| formula | system | theory | remark | core-level Hf 4f7/2 binding-energy shift (relative to the substrate's own line) [eV] | initial-state part of the Hf 4f7/2 shift (relative to the substrate's own line) [eV] | final-state (screening) part of the Hf 4f7/2 shift (relative to the substrate's own line) [eV] |
|---|---|---|---|---|---|---|
| hydroxylated monoclinic HfO2(001), with 7.6 bridging OH per nm² | Hf atom (in C11H24HfN3; bonded to 3 N and 5 C, and to O of the surface) of reacted HfCp(NMe2)3 (turned into C11H24HfN3 (with H from the slab, on Hf and O)), coverage 0.95 per nm² | r²SCAN ΔSCF on r²SCAN+rVV10 geometries | its lab check passed, but had no case like this; other products may be lower; less sure for a transition metal in a compound | 0.40 | 0.66 | -0.26 |